According to MACE-MPA-0 (machine-learned potential), AlRu$_6$Ni (#123) has a bulk modulus of 264 GPa.